Formula; Symmetry; System; Theory; Remark; Result
tetragonal strontium titanate; I4/mcm, #140; point defect Ag(Ti), total magnetization (μB): 2 for q = -1, 1 for q = -2; HISS; "depends on the cell's size; may include a distortion of the host itself"; "configuration-coordinate difference ΔQ between the q = -1 and q = -2 equilibrium geometries 3.94 amu^½ Å; maximum ionic displacement between the -1 and -2 charge states 0.27 Å"
a-In-Ga-O (cation ratio In:Ga = 1:2); -; O atom (bonded to 2 In and 2 Ga at 2.00 to 2.39 Å), melt-quench model no. 4, without defects; r²SCAN with semicore states; "such values missed their lab check; a learned potential made the glass"; C_Q(¹⁷O) -2.09 MHz
4H-silicon carbide; -; Va(C)–H(i), C_k site, net magnetic moment 1 μB when the charge is 0 and 0 μB when it is -1; DFT (r2SCAN); "from an extrapolated curve; such barriers missed their lab check, and real ones can be far lower"; height of the crossing point above the initial-state minimum in the configuration coordinate diagram, hole capture at q = -1 1.75 eV
OH-terminated α-cristobalite SiO2(101) bearing 4.9 single Si–OH groups per square nanometer; -; "surface O atom (bonded to H and Si, and to Al of the adsorbate; donating an H bond to O; level with the adsorbate-free surface's top heavy atom) beside the adsorbed product of the step O-AlMeCl* + O3 → O-AlCl(CH2-OOOH)* (earlier: AlMe2Cl monomer binds at O-H and loses Me as CH4), surface coverage 0.61 nm⁻²"; r²SCAN+rVV10; the product may have lower forms; "d(O–H) 1.03 Å; d(O–Si) 1.67 Å; O–Al bond length to the adsorbate 1.87 Å; H···O distance of the donated hydrogen bond 1.49 Å"